SrZrPd2 (space group P4/mmm) / PET-OMAD-S (machine-learned potential) / bulk modulus 74 GPa